Computed values

Mg3Se2Te (P3m1) by GGA-PBEsol => hole mass (harmonic mean over directions) 0.522 m_e
tantalum pentoxide (Ta2O5) (Cmmm), (100) biaxial strain, ε = +0.5% by GGA-PBE => hole mass (harmonic mean over directions) 2.262 m_e, energy relative to the unstrained cell 0.950 meV/atom, mean in-plane stress, positive in tension 2.336 GPa
cubic perovskite magnesium titanate by GGA-PBEsol (remark: doubtful) => hole mass (harmonic mean over directions) 1.383 m_e
Hf2PbSrO6 (Pmm2) by GGA-PBEsol => hole mass (harmonic mean over directions) 0.731 m_e
cubic barium stannate (Pm-3m), ε_[001] = +1%, uniaxial by LDA (remark: doubtful) => hole mass (harmonic mean over directions) 0.994 m_e
α-bismuth ferrite, (0001) plane strained biaxially by -2.25%, remaining dimensions unchanged by GGA-PBE => hole mass (harmonic mean over directions) 2.540 m_e, largest spin moment on one atom 3.655 μB, energy relative to the unstrained cell 14.30 meV/atom, mean in-plane stress, positive in tension -7.996 GPa; vs measured: unstrained BiFeO3 (R3c): ordered moment = 3.75 μB (for Fe)
thallium chloride (TlCl) (Cmcm) by GGA-PBEsol => hole mass (harmonic mean over directions) 0.449 m_e; vs measured: TlCl (Pm-3m): hole mass = 0.58 m_e (along [100], polaron mass, X point, parallel to 100, cyclotron resonance)
La4Y2O9 (C2/m), +2% biaxial strain in the (001) plane by GGA-PBE (remark: doubtful) => hole mass (harmonic mean over directions) 4.317 m_e
ordered Ge1.5SnSi0.5N4 (Pm), +3% [100] uniaxial strain, lateral dimensions fixed by GGA-PBEsol (remark: doubtful) => hole mass (harmonic mean over directions) 2.964 m_e, energy relative to the unstrained cell 8.046 meV/atom
GaCuSTe (I2_12_12_1) by GGA-PBE (remark: doubtful: the gap is so narrow that the bands may be inverted) => hole mass (harmonic mean over directions) 0.101 m_e
HfGeSi2O8 (Pm) by optB86b-vdW => hole mass (harmonic mean over directions) 1.647 m_e
6H-ZnS (P63mc), -1.5% biaxial strain in the (0001) plane by GLLB-SC => hole mass (harmonic mean over directions) 0.475 m_e; vs measured: unstrained ZnS (phase not stated): hole mass = 0.59 m_e